First-principles data

We ran r2SCAN+rVV10 with HSE06 band edges + a hydrogenic model with r2SCAN's band mass on silver on the antimony site (AgSb) in rhombohedral Sb2Te3 (remark: an unsure finite-size correction; spin-orbit coupling matters here, and is left out; less sure for a partly filled d or f shell; this method missed its lab check) and found that its (0/-) level relative to the valence band maximum is 0.00 eV, its (0/-) level's depth below the conduction band minimum is 0.43 eV, its (-/2-) level relative to the valence band maximum is 0.00 eV and its (-/2-) level's depth below the conduction band minimum is 0.43 eV.

We ran DD-RSH-CAM on interstitial Pt in B4C (Cm) (remark: a lower state may be missing; spin-orbit coupling matters here, and is left out; less sure for a partly filled d or f shell; this method missed its lab check) and found that its (2+/+) level relative to the valence band maximum is 0.47 eV, its (2+/+) level's depth below the conduction band minimum is 3.55 eV, its (+/0) level relative to the valence band maximum is 0.98 eV, its (+/0) level's depth below the conduction band minimum is 3.03 eV, its (0/2-) level relative to the valence band maximum is 3.19 eV and its (0/2-) level's depth below the conduction band minimum is 0.82 eV.